DFT results

Task: estimate the r2SCAN result for an O atom (bonded to 3 Ga; 3.07 Å from the defect) at an O vacancy holding one H (charge -1; as H on metal; the missing O was bonded to 3 Ga; nearest metals Ga at 1.5 Å, Ga at 1.5 Å, Ga at 1.8 Å, Ga at 3.3 Å and Ga at 3.5 Å) in a-GaZnO (Ga:Zn = 5:1) (remark: not checked against measurements; a learned potential made the glass; metals trap two of the electrons; without the cell's charged background, about 0.2 eV higher per unit of positive charge; with the core hole its sign may differ).
Answer: initial-state ΔBE(O 1s) vs. the O mean in the defect-free film 0.26 eV and initial-state O 1s core-level binding energy shift relative to the same atom in the defect-free structure -0.02 eV

Q: What does r2SCAN give for an O atom (bonded to 3 Ga; 3.06 Å from the defect) at an O vacancy (charge +2; the missing O was bonded to 1 In and 2 Ga; nearest metals Ga at 1.9 Å, In at 2.2 Å, Ga at 2.3 Å, Ga at 3.2 Å and Ga at 3.3 Å) in a-InGaO (In:Ga = 1:5) (remark: not checked against measurements; a learned potential made the glass; without the cell's charged background, about 0.2 eV higher per unit of positive charge; with the core hole its sign may differ)?
A: The initial-state ΔBE(O 1s) vs. the O mean in the defect-free film is 0.31 eV and the initial-state O 1s core-level binding energy shift relative to the same atom in the defect-free structure is 0.15 eV.